DFT results

crystal; space group; system; method; remark; step dipole moment per period (positive if it lowers the work function) [D]
Ru; No. 194; step edge parallel to [0001] between (10-10) terraces, vicinal surface: (3-1-20), unreconstructed, step height: one layer, terrace width: 6.7 Å, terrace termination: short d12, edge termination: 2nd lowest PBEsol energy, min. CN: 5 (Ru); RPBE on rescaled PBEsol geometries; such dipoles came out smaller than the few measured ones; 0.379